Computed values

Task: estimate the r²SCAN result for monoclinic Al₃Ti₆CN₂ (C2/m).
Answer: mean distance between the titanium site and the 3 closest atoms 2.085 Å

Q: What does r²SCAN give for monoclinic TiTa₃C₂ (Pm)?
A: The mean distance between the titanium site and the 3 closest atoms is 2.159 Å.